DFT results

At the SevenNet-l3i5 (machine-learned potential) level, rhombohedral CuAlF6 [R-3] shows a volume of 11.5 Å³/atom. At the PET-MAD-S 1.6 (machine-learned potential) level, Ba2CaMgCd2P2As2 [Cm] shows a heat of formation of -1.02 eV per atom. At the rSCAN level, TiFePtNi [P4mm] shows a calculated energy band gap of 0.00 eV. At the CHGNet 0.3.0 (machine-learned potential) level, PuCoC2 [Amm2] shows a volume of 12.2 Å³/atom. At the DFT-LDA level, CaLiP [P63/mmc] shows a calculated energy band gap of 0.89 eV. According to HSE06 hybrid DFT, Mg2AgAlTe4 [I-42m] (-1.5% biaxial strain in the (100) plane) has an electron effective mass of 0.17 m₀. According to SG4, monoclinic Hg3Zn3Se4Te2 [Cm] (+1.6% biaxial strain in the (100) plane, other dimensions held) has a calculated energy band gap of 0.00 eV. According to r2SCAN meta-GGA, cubic NbCu7 [Fm-3m] has a density of states N(E) averaged over approximately E_F ± 0.2 eV of 0.447 states/eV per atom, a spin polarization near E_F of 36.31 % and a maximum site-projected spin moment of 1.048 μB. At the r2SCAN meta-GGA level, trigonal CoCu3Al6 [P3m1] (-1% uniaxial strain along [1-100]) shows a density of states N(E) averaged over approximately E_F ± 0.2 eV of 0.173 states/eV per atom, an energy relative to the unstrained structure of 0.969 meV per atom and a longitudinal stress in uniaxial tension (+) or compression (−) of -2.159 GPa. According to PET-OMat-S (machine-learned potential), tetragonal NaBaAgSnS4 [I-4] has a heat of formation of -0.98 eV per atom. At the PET-OMat-S (machine-learned potential) level, NbV3Ge8 [Immm] shows a volume of 15.4 Å³/atom. According to r2SCAN meta-GGA, CrTe2F [R-3m] has a net magnetization of 0.75 Bohr magnetons per atom.